Computed values

Calculations on CrO6PaSi in P-31c with HSE06 hybrid DFT yield a maximum absolute local magnetic moment on Cr (atomic-sphere integration) of 2.53 μ_B.

Calculations on KLiBe2Cl6 in R-3 with r2SCAN+rVV10 yield a distance to the convex hull of 62 meV/atom, a crystal binding energy relative to isolated atoms of 3.69 eV per atom and a volumetric mass density of 1.91 g cm⁻³.